DFT results

According to ωB97M-V//PBE0-D3(BJ), gaseous Fe(Me-amd)3 (Me-amd: N,N'-dimethylacetamidinato) (remark: a ground state's spin is unsure) has a multiplicity of the most stable spin state of 6. At the ωB97M-V//ωB97X-D3(BJ) level, gaseous SbO2⁻ (anion of: antimony dioxide) shows a GS spin multiplicity of 1. At the ωB97M-V//ωB97X-D3(BJ) level, gaseous ReO(OH) (name: hydroxooxorhenium) shows a GS spin multiplicity of 3. According to ωB97M-V//ωB97X-D3(BJ), gaseous HCNH⁻ (anion of: iminomethyl radical) has a GS spin multiplicity of 1. At the ωB97M-V//ωB97X-D3(BJ) level, gaseous ReCl4⁻ (anion of: rhenium tetrachloride) shows a GS spin multiplicity of 5. According to ωB97M-V//ωB97X-D3(BJ), gaseous FeCp(SiH3)(CO) (name: carbonyl(cyclopentadienyl)(silyl)iron) has a GS spin multiplicity of 3. At the ωB97M-V//ωB97X-D3(BJ) level, gaseous SnH2Ph⁻ (anion of: dihydrido(phenyl)tin) shows a GS spin multiplicity of 1. According to ωB97M-V//ωB97X-D3(BJ), gaseous Te(tBu)⁺ (cation of: (tert-butyl)tellurium) has a GS spin multiplicity of 3.